First-principles data

1. (101)-oriented alpha-cristobalite SiO2 with 4.9 Q3 Si-OH surface sites per nm², band of the torsion of OH bonded to Si (2 modes per cell) at the reacting site before the step Hf-O-H* + HfCl4 → Hf-O-HfCl3* + HCl (earlier: HfCl4 binds at O-H and loses Cl as HCl, then H2O replaces the grafted group's Cl with OH, releasing HCl (three times)), 1.6 nm² cell: DFT (PBEsol) (remark: not checked against measurements; rough, from few k-points) infrared intensity (per cell, summed over both in-plane directions) 280 km/mol
2. Si(001)-(2×1):H surface, band of the scissor of SiH2 bonded to two Si (2 modes per cell) at the reacting site before the step H* + H* → H2(g) (with both atoms from the first of two neighbouring top atoms that aren't dimerised (SiH-H and SiH-H); each site atom also has an outer H), 2.4 nm² cell: rev-vdW-DF2 (remark: not checked against measurements) infrared intensity (per cell, field normal to the surface) 24 km/mol